Simulation summary

With DFT (PBEsol), we obtain for a (110) slab of NiAu (space group P4/nmm, no. 129) (slab thickness = 8.0 Å) a specific surface energy of 1.7 J/m². With vdW-DF2, we obtain for a (010) slab of Mg<sub>2</sub>NiGa<sub>3</sub> (space group Cmcm, no. 63) (slab thickness = 8.5 Å) (remark: doubtful) a DOS near E<sub>F</sub> (about ±0.2 eV) of 0.390 states/eV per atom. With DFT-LDA, we obtain for a (11-20) slab of CaZnGe (space group P-6m2, no. 187) (slab thickness = 6.3 Å) (remark: doubtful: it includes the strain energy of another functional's geometry) a specific surface energy of 1.4 J/m². With r2SCAN+SOC, we obtain for a (100) slab of Sc<sub>2</sub>S<sub>2</sub>Se (space group Immm, no. 71) (slab thickness = 11.1 Å) (remark: doubtful: it includes the strain energy of another functional's geometry) a specific surface energy of 1.0 J/m². Calculations on a neutral vacant Sr site (site 1 of 5) in Sr<sub>5</sub>Ca<sub>3</sub>Si<sub>4</sub> (space group Pm, no. 6) (supercell size: 24 atoms, reference: pure elements) with hybrid DFT (HSE06) (remark: doubtful: it includes the strain energy of another functional's geometry) yield a formation enthalpy of 3.1 eV. With DFT-LDA, we obtain for CaInClBr<sub>2</sub> (space group Cmcm, no. 63) a hole effective mass (harmonic mean over directions) of 1.357 m₀. With DFT (PBEsol), we obtain for MnCuFeGe<sub>3</sub> (space group Imma, no. 74) a magnetic moment of 0.3 μB/atom. With DFT (r2SCAN), we obtain for In2Al3PSb4 (space group Imm2) a theoretical widest DOS gap near the Fermi level E<sub>F</sub> of 0.698 eV and a theoretical occupied-unoccupied gap of 0.698 eV. With vdW-DF2, we obtain for Mg substituting for Ni in L12 Ni3Fe (space group Pm-3m) (1 in 24) (remark: doubtful) a total spin moment m<sub>s</sub> of the cell of 34.76 μ_B. Calculations on a neutral vacant W site (site 1 of 2) in W<sub>2</sub>Ru<sub>5</sub>Co (space group Amm2, no. 38) (supercell size: 32 atoms, reference: pure elements) with DFT (PBEsol) yield a formation enthalpy of 3.7 eV. With AM05, we obtain for SrCaPt<sub>6</sub>Ga<sub>4</sub> (space group P6/mmm, no. 191) a V/N of 18 A^3/atom. With r2SCAN+D3(BJ), we obtain for Ga<sub>3</sub>AlBAs<sub>5</sub> (space group Cm, no. 8) an electron band mass of 0.31 m₀.